Computed values

Formula  System  Theory  Result
antipolar orthorhombic (Pbca) ZrO2 with Sc on 6.25% of the cation sites and Cl on 3.12% of the anion sites  stress-free, one quasi-random Zr30Sc2O62Cl2 cell  r2SCAN+rVV10  effective coordination number (ECN) of Sc 5.9; mean Sc bond length 2.134 angstrom; effective coordination number (ECN) of Zr 6.7; mean Zr bond length 2.153 angstrom; effective coordination number (ECN) of O 3.4; mean O bond length 2.148 angstrom
tetragonal (P42/nmc) ZrO2 with Sc on 12.5% of the cation sites and Mo on 6.25% of the cation sites  stress-free, one quasi-random Zr26Sc4Mo2O64 cell  r2SCAN+rVV10  effective coordination number (ECN) of Sc 6.7; mean Sc bond length 2.174 angstrom; effective coordination number (ECN) of Zr 6.7; mean Zr bond length 2.154 angstrom; effective coordination number (ECN) of Mo 4.2; mean Mo bond length 1.812 angstrom